Simulation summary

NiAs-type MgTe, +0.5% biaxial strain parallel to (0001) by PET-MAD-S 1.6 (machine-learned potential) → E_strain 0.457 meV atom⁻¹, mean in-plane stress (negative in compression) 0.554 GPa